Calculated properties

GeMnO4 in Cmmm by r2SCAN+U shifted to the HSE06 gap -> calculated onset–gap separation (E_onset − E_gap) 0.96 eV, direct absorption edge (α = 10 μm⁻¹) 3.52 eV, direct contribution to the absorption coefficient at 589 nm 0.00 per μm, limiting efficiency of a 0.5-micrometre-thick solar cell based on the direct absorption spectrum 3.1 %